Calculated properties

Calculations on GaTi6N in R-3, No. 148 with HSE yield a mean density of states in a window of roughly ±0.2 eV centred on EF of 0.471 states/eV per atom.
Calculations on Bi2BaS4 in Cmcm, No. 63 (same cell size and shape as SrBi2S4) with GGA-PBEsol (remark: doubtful) yield an extinction coefficient at 589 nm of 0.864.